With r2SCAN meta-GGA, we obtain for Mn diffusing by the vacancy mechanism in AlCV2 (No. 194) (replacing aluminum, with an aluminum-site vacancy as its partner) a Mn magnetic moment in the lowest-energy configuration of 3.59 Bohr magnetons, a relaxation volume in the lowest-energy state of 0.1 Å³, a nearest manganese-vanadium separation in the lowest-energy state of 2.73 Å and a nearest manganese-aluminum separation in the lowest-energy state of 2.83 Å.

With r2SCAN meta-GGA, we obtain for Mn diffusing by the vacancy mechanism in AlCTa2 (No. 194) (replacing aluminum, with an aluminum-site vacancy as its partner) a local magnetic moment on Mn in the transition state of 3.86 Bohr magnetons, a defect relaxation volume in the saddle-point configuration of 2.4 Å³, a d_min(Mn-Al) at the TS of 2.53 Å and a d_min(Mn-Ta) at the TS of 2.64 Å.

Calculations on Mn hopping between interstitial positions in NbSi2 (No. 180) with optB86b-vdW on r2SCAN geometries yield a local magnetic moment on Mn in the transition state of 0 Bohr magnetons.

With r2SCAN+rVV10 on rescaled PBEsol geometries, we obtain for the solute Mn on the (111) surface of Ir (Fm-3m) (unreconstructed, with the B step (close-packed, with a triangular microfacet), on the vicinal (332) surface with terraces 12.5 Å wide, one Mn per 8.1 Å of step, with Mn in place of a top-layer Ir atom at the step's foot) a local magnetic moment on Mn of 3.6 Bohr magnetons.